Q: What does SevenNet-l3i5 (machine-learned potential) give for CrTi₅ in P-1, no. 2?
A: The shear modulus (VRH average) is 21.09 GPa, the aggregate Young's modulus Y (VRH) is 59.69 GPa, the ν_VRH is 0.415, the polycrystalline P-wave velocity is 5.402 km/s, the polycrystalline transverse sound velocity is 2.061 km/s and the Debye temperature derived from elastic moduli is 274.9 K.

Q: What does DFT (r2SCAN) give for GaVO4 in I-4 (at 2 GPa)?
A: The minimum optical phonon frequency ω_min at the Γ point (imaginary modes negative) is 126.8 cm^-1.

Q: What does RPA@r2SCAN give for Ta2MoPd in Fm-3m?
A: The E_form is -0.1 eV per atom.

Q: What does optB88-vdW give for Sc₂PC in R-3m, no. 166?
A: The E_form is -1.0 eV per atom.

Q: What does DFT (r2SCAN) give for PtSiGe in Pmn2₁, no. 31?
A: The average DOS within approximately ±0.2 eV of the Fermi level is 0.343 states/eV per atom.

Task: estimate the MACE-MPA-0 (machine-learned potential) result for LiNa₂O₃ in Cm, no. 8.
Answer: bulk modulus K 45 GPa

Task: estimate the hybrid DFT (HSE06) result for YScHf2Ag2 in P-1.
Answer: calculated band-gap energy 0.0 eV

Q: What does MS2 give for HgMgS₂ in P3m1, no. 156 (remark: doubtful: it includes the strain energy of another functional's geometry)?
A: The E_form is -0.8 eV per atom.

Task: estimate the DFT-PBEsol result for Zn₇MgSi₄ in P-43m, no. 215.
Answer: calculated band-gap energy 0.0 eV

Task: estimate the SG4 result for LuScInF7 in Amm2.
Answer: hole effective mass m_h* harmonically averaged over directions 3.404 m₀

Q: What does hybrid DFT (HSE06) give for Ir2NiGa in P4/mmm?
A: The mean atomic volume is 13 Å3/atom.

Q: What does hybrid DFT (HSE06) give for Sc₄Sb₂AsTe in Cmmm, no. 65 (at the lattice parameters of Sc₄Bi₂AsTe)?
A: The average DOS within approximately ±0.2 eV of the Fermi level is 0.302 states/eV per atom.

Task: estimate the LC-ωPBE result for Sr₂GeTe₂F₂ in P-4m2, no. 115.
Answer: mean atomic volume 26 Å3/atom

Task: estimate the optB86b-vdW result for rutile-type RuO₂ ([100] axis strained uniaxially by +0.5%).
Answer: average DOS within approximately ±0.2 eV of the Fermi level 0.591 states/eV per atom

Q: What does hybrid DFT (HSE06) give for Pd₄Nb in I4/m, no. 87 (-1.5% biaxial strain parallel to (001))?
A: The mean atomic volume is 15 Å3/atom.

Q: What does PET-OMat-S (machine-learned potential) give for Ir₃Hf in Pm-3m, no. 221 (+0.75% shear deformation between [001] and [110])?
A: The total energy per atom referenced to zero strain is 0.553 meV/atom and the tangential stress is 1.512 GPa.

Q: What does DFT (r2SCAN) give for CdBeSSe in Pmn21 (+1.6% biaxial strain in the (001) plane)?
A: The total energy per atom referenced to zero strain is 4.449 meV/atom and the average in-plane stress (tensile positive) is 2.090 GPa.

Q: What does HISS give for Sn₂CdPb₃Te₆ in Amm2, no. 38 (remark: doubtful)?
A: The calculated lowest direct bandgap is 1.451 eV.

Task: estimate the DFT-PBEsol result for Pt₂ZrMgSr in I-4m2, no. 119.
Answer: average DOS within approximately ±0.2 eV of the Fermi level 0.792 states/eV per atom, shear modulus (VRH average) 26.37 GPa, aggregate Young's modulus Y (VRH) 72.21 GPa, elastic stiffness coefficient c11 114.3 GPa, elastic stiffness coefficient c12 73.23 GPa and elastic stiffness coefficient c13 77.89 GPa

Q: What does DFT (LDA) give for TaWRu4 in Cmmm?
A: The average DOS within approximately ±0.2 eV of the Fermi level is 1.138 states/eV per atom.

Q: What does rSCAN give for Al₂SiTe in I-42d, no. 122 (+2.25% shear deformation between [001] and [100])?
A: The total energy per atom referenced to zero strain is 1.744 meV/atom and the tangential stress is 0.941 GPa.

Task: estimate the DFT (r2SCAN) result for CuMo₂ in I4/mmm, no. 139.
Answer: average DOS within approximately ±0.2 eV of the Fermi level 1.025 states/eV per atom, mean Fermi speed 2.815 10⁵ m/s, isotropically averaged Drude plasma energy 4.850 eV, ω_p (basal plane) 4.910 eV, Drude plasma energy ħω_p along the c axis 4.727 eV and orientationally averaged ρλ figure of merit 7.998 10⁻¹⁶ Ω m²

Q: What does hybrid DFT (HSE06) give for Ni₅Si in C2/m, no. 12?
A: The calculated band-gap energy is 0.0 eV.

Q: What does DFT-PBEsol give for GaMg₂PN₄ in Pmn2₁, no. 31 (remark: doubtful)?
A: The hole effective mass m_h* harmonically averaged over directions is 1.492 m₀.